1. SrCuAtO6 (space group P312): r²SCAN electron density of states mass 12 m_e, effective density of conduction states at 300 K 9.8e+20 per cm³, distance to the next conduction band of its spin 0.04 eV, hole mass 13 m_e, hole density of states mass 17 m_e, effective density of valence states at 300 K 1.7e+21 per cm³
2. tungsten sulfoselenide (space group P-3m1): r2SCAN+rVV10 electron density of states mass 1.5 m_e, effective density of conduction states at 300 K 4.8e+19 per cm³, distance to the next conduction band 0.00 eV, hole mass 0.77 m_e, hole density of states mass 0.77 m_e, effective density of valence states at 300 K 1.7e+19 per cm³
3. strontium aluminum nitride Sr3Al3N5 (space group P-1): r²SCAN electron density of states mass 0.35 m_e, effective density of conduction states at 300 K 5.1e+18 per cm³, distance to the next conduction band 0.91 eV, hole mass 2.8 m_e, hole density of states mass 5.1 m_e, effective density of valence states at 300 K 2.9e+20 per cm³
4. cesium potassium copper bromide CsKCuBr4 (space group P2_1/m): r2SCAN+rVV10 electron density of states mass 2.1 m_e, effective density of conduction states at 300 K 7.9e+19 per cm³, distance to the next conduction band of its spin 0.01 eV, hole mass 1.3 m_e, hole density of states mass 3.0 m_e, effective density of valence states at 300 K 1.3e+20 per cm³
5. RbCaAsO4 (space group Cmcm): r²SCAN electron density of states mass 0.46 m_e, effective density of conduction states at 300 K 7.9e+18 per cm³, distance to the next conduction band 1.68 eV, hole mass 3.2 m_e, hole density of states mass 10 m_e, effective density of valence states at 300 K 8.2e+20 per cm³
6. potassium sodium silver arsenide KNa3Ag2As2 (space group Pm): r²SCAN electron density of states mass 0.31 m_e, effective density of conduction states at 300 K 4.4e+18 per cm³, distance to the next conduction band 0.42 eV, hole mass 0.90 m_e, hole density of states mass 1.5 m_e, effective density of valence states at 300 K 4.6e+19 per cm³
7. CaNb2O4 (space group Pbcm): r²SCAN electron density of states mass 2.1 m_e, effective density of conduction states at 300 K 7.9e+19 per cm³, distance to the next conduction band 0.05 eV, hole mass 0.71 m_e, hole density of states mass 0.70 m_e, effective density of valence states at 300 K 1.5e+19 per cm³
8. cesium neptunium chloride CsNpCl6 (space group R-3m): r2SCAN+rVV10 electron density of states mass 7.3 m_e, effective density of conduction states at 300 K 4.9e+20 per cm³, distance to the next conduction band of its spin 0.02 eV, hole mass 17 m_e, hole density of states mass 11 m_e, effective density of valence states at 300 K 8.8e+20 per cm³
9. Rb2Np2ZrS6 (space group C2/m): r2SCAN+rVV10 electron density of states mass 0.44 m_e, effective density of conduction states at 300 K 7.4e+18 per cm³, distance to the next conduction band of its spin 0.34 eV, distance to the conduction bottom of the other spin 0.29 eV, hole mass 0.91 m_e, hole density of states mass 1.2 m_e
10. CsCo2PdCl8 (space group R-3): r2SCAN+U+rVV10 electron density of states mass 4.7 m_e, effective density of conduction states at 300 K 2.6e+20 per cm³, distance to the next conduction band of its spin 2.21 eV, distance to the conduction bottom of the other spin 0.34 eV, hole mass 2.9 m_e, hole density of states mass 1.8 m_e
11. KBr2Cl (space group Cm): r2SCAN+rVV10 electron density of states mass 3.3 m_e, effective density of conduction states at 300 K 1.5e+20 per cm³, distance to the next conduction band 3.48 eV, hole mass 2.5 m_e, hole density of states mass 3.0 m_e, effective density of valence states at 300 K 1.3e+20 per cm³
12. Pb7Br2F12 (space group P-6): r²SCAN electron density of states mass 2.9 m_e, effective density of conduction states at 300 K 1.2e+20 per cm³, distance to the next conduction band 0.03 eV, hole mass 6.2 m_e, hole density of states mass 6.7 m_e, effective density of valence states at 300 K 4.4e+20 per cm³
13. rubidium calcium bromide RbCa2Br5 (space group Immm): r2SCAN+rVV10 electron density of states mass 0.93 m_e, effective density of conduction states at 300 K 2.2e+19 per cm³, distance to the next conduction band 0.19 eV, hole mass 6.3 m_e, hole density of states mass 8.3 m_e, effective density of valence states at 300 K 6e+20 per cm³
14. ZnCrAsO6 (space group P4_2nm): r2SCAN+U electron density of states mass 6.5 m_e, effective density of conduction states at 300 K 4.1e+20 per cm³, distance to the next conduction band of its spin 0.00 eV, distance to the conduction bottom of the other spin 1.48 eV, hole mass 1.6 m_e, hole density of states mass 0.97 m_e
15. rubidium cobalt hafnium sulfide RbCoHfS3 (space group P2_1/m): r²SCAN electron density of states mass 0.99 m_e, effective density of conduction states at 300 K 2.5e+19 per cm³, distance to the next conduction band of its spin 0.29 eV, hole mass 4.4 m_e, hole density of states mass 7.4 m_e, effective density of valence states at 300 K 5.1e+20 per cm³
16. lithium thorium fluoride LiThF5 (space group I4_1/a): r²SCAN electron density of states mass 24 m_e, effective density of conduction states at 300 K 3e+21 per cm³, distance to the next conduction band 0.00 eV, hole mass 6.3 m_e, hole density of states mass 6.7 m_e, effective density of valence states at 300 K 4.3e+20 per cm³
17. calcium tin nitride CaSn2N2 (space group R-3m): r2SCAN+rVV10 electron density of states mass 2.8 m_e, effective density of conduction states at 300 K 1.2e+20 per cm³, distance to the next conduction band 0.42 eV, hole mass 0.58 m_e, hole density of states mass 1.2 m_e, effective density of valence states at 300 K 3.1e+19 per cm³
18. C6H24F6N2O2Sn (space group C2/m): r2SCAN+rVV10 electron density of states mass 1.1 m_e, effective density of conduction states at 300 K 2.8e+19 per cm³, distance to the next conduction band 1.99 eV, hole mass 28 m_e, hole density of states mass 16 m_e, effective density of valence states at 300 K 1.7e+21 per cm³
19. C20H20MnN6O10 (space group P-1): r2SCAN+rVV10 electron density of states mass 5.3 m_e, effective density of conduction states at 300 K 3.1e+20 per cm³, distance to the next conduction band of its spin 0.01 eV, distance to the conduction bottom of the other spin 0.00 eV, hole density of states mass 11 m_e, effective density of valence states at 300 K 8.6e+20 per cm³
20. sodium zirconium vanadium fluoride NaZr2VF11 (space group C2/m): r2SCAN+U electron density of states mass 14 m_e, effective density of conduction states at 300 K 1.3e+21 per cm³, distance to the next conduction band of its spin 0.00 eV, hole density of states mass 27 m_e, effective density of valence states at 300 K 3.5e+21 per cm³, distance to the next valence band of its spin 0.00 eV
21. K2CaNiF6 (space group Fm-3m): r2SCAN+U electron density of states mass 46 m_e, effective density of conduction states at 300 K 7.9e+21 per cm³, distance to the next conduction band of its spin 0.00 eV, hole mass 30 m_e, hole density of states mass 36 m_e, effective density of valence states at 300 K 5.5e+21 per cm³
22. high-temperature monoclinic bismuth phosphate: r²SCAN electron density of states mass 0.97 m_e, effective density of conduction states at 300 K 2.4e+19 per cm³, distance to the next conduction band 0.45 eV, hole mass 0.89 m_e, hole density of states mass 1.7 m_e, effective density of valence states at 300 K 5.5e+19 per cm³
23. sodium indium tin sulfide NaInSnS4 (space group I-4): r2SCAN+rVV10 electron density of states mass 0.33 m_e, effective density of conduction states at 300 K 4.7e+18 per cm³, distance to the next conduction band 1.15 eV, hole mass 1.8 m_e, hole density of states mass 2.0 m_e, effective density of valence states at 300 K 7.3e+19 per cm³
24. TeSe (space group Fddd): r2SCAN+rVV10 electron density of states mass 1.2 m_e, effective density of conduction states at 300 K 3.3e+19 per cm³, distance to the next conduction band 0.00 eV, hole mass 0.79 m_e, hole density of states mass 0.74 m_e, effective density of valence states at 300 K 1.6e+19 per cm³
25. lithium cerium plutonium fluoride Li2CePuF8 (space group I-4): r2SCAN+U electron density of states mass 35 m_e, effective density of conduction states at 300 K 5.2e+21 per cm³, distance to the next conduction band of its spin 0.19 eV, distance to the conduction bottom of the other spin 1.53 eV, hole density of states mass 33 m_e, effective density of valence states at 300 K 4.8e+21 per cm³
26. BiIn2Se4I (space group Pnma): r2SCAN+rVV10 electron density of states mass 1.1 m_e, effective density of conduction states at 300 K 2.7e+19 per cm³, distance to the next conduction band 0.00 eV, hole mass 1.9 m_e, hole density of states mass 5.9 m_e, effective density of valence states at 300 K 3.6e+20 per cm³
27. uranium plutonium oxide U2PuO6 (space group Immm): r2SCAN+U electron density of states mass 2.0 m_e, effective density of conduction states at 300 K 6.9e+19 per cm³, distance to the next conduction band of its spin 0.12 eV, distance to the conduction bottom of the other spin 1.15 eV, hole mass 5.1 m_e, hole density of states mass 6.3 m_e
28. barium strontium tantalum nitride BaSrTaN3 (space group C2/c): r²SCAN electron density of states mass 0.65 m_e, effective density of conduction states at 300 K 1.3e+19 per cm³, distance to the next conduction band 0.50 eV, hole mass 0.66 m_e, hole density of states mass 1.3 m_e, effective density of valence states at 300 K 3.5e+19 per cm³
29. C6H2O2Br4 (space group P2_1/c): r2SCAN+rVV10 electron density of states mass 0.96 m_e, effective density of conduction states at 300 K 2.4e+19 per cm³, distance to the next conduction band 0.08 eV, hole mass 5.1 m_e, hole density of states mass 7.4 m_e, effective density of valence states at 300 K 5.1e+20 per cm³
30. GaSbO3 (space group Cc): r²SCAN electron density of states mass 0.64 m_e, effective density of conduction states at 300 K 1.3e+19 per cm³, distance to the next conduction band 2.36 eV, hole mass 3.0 m_e, hole density of states mass 4.8 m_e, effective density of valence states at 300 K 2.6e+20 per cm³
31. C16H11N3 (space group P-1): r2SCAN+rVV10 electron density of states mass 6.9 m_e, effective density of conduction states at 300 K 4.6e+20 per cm³, distance to the next conduction band 0.18 eV, hole mass 4.4 m_e, hole density of states mass 5.1 m_e, effective density of valence states at 300 K 2.9e+20 per cm³
32. C3H10Br3HgN (space group P2_1/c): r2SCAN+rVV10 electron density of states mass 0.82 m_e, effective density of conduction states at 300 K 1.9e+19 per cm³, distance to the next conduction band 0.20 eV, hole mass 3.3 m_e, hole density of states mass 4.4 m_e, effective density of valence states at 300 K 2.3e+20 per cm³